DFT results

Formula, Space group, System, Method, Remark, Result, lab value
Ba2UCuO6, I4/m, "(100) surface, 11.4 Å film", HISS, -, maximum site-projected spin moment 0.777 μB, -
orthorhombic yttrium sulfide (Y2S3), #62, -, rev-vdW-DF2, doubtful: it includes the strain energy of another functional's geometry, heat of formation -2.30 eV atom⁻¹, Y2S3 (P21/m): formation enthalpy = -1180 kJ/mol (298 K)
trigonal Pt3Pd3Ge2Si, #143, "neutral Pt vacancy (VPt), 27-atom cell, from the pure elements", HSE06 hybrid DFT, doubtful: it includes the strain energy of another functional's geometry, defect formation energy 1.47 eV, -
orthorhombic Cu2HgGeSe2Te2, #42, -, HSE06 hybrid DFT, -, density of electronic states g(E) within roughly 0.4 eV on either side of the Fermi level 0.042 states/eV per atom, -